{"formula": "diamond cubic Si", "sg": "Fd-3m", "case": "Au on Si's site next to interstitial Fe, charge +1, spin 1, about Cs symmetry", "xc": "DD-PBE0 on HSE06 geometries", "remark": "may be spin-contaminated", "total spin-up minus spin-down population of the Au atoms [electrons]": -0.12, "total spin-up minus spin-down population of the Fe atoms [electrons]": 2.44, "total spin-up minus spin-down population of the Si atoms [electrons]": -0.32}